LAK on r2SCAN geometries predicts that an O vacancy (charge +1; the missing O was bonded to 2 Ga and 2 Zn; nearest metals Ga at 1.7 Å, Ga at 1.9 Å, Zn at 2.5 Å, Zn at 3.3 Å and Zn at 3.7 Å) in reduced-density amorphous InGaZnO₄ (ρ = 5.24 g cm⁻³) (remark: not checked against measurements; a learned potential made the glass; this form is never the stable one in HSE06) has an In, Ga and H hyperfine-induced ESR width (SD of the full spectrum about its centre) of 49.3 mT, an overall ESR hyperfine broadening from In, Ga and H nuclei (standard deviation σ, single dominant nucleus excluded) of 28.3 mT and a participation ratio (PR) of the spin density as a fraction of a roughly 170-atom cell of 0.051.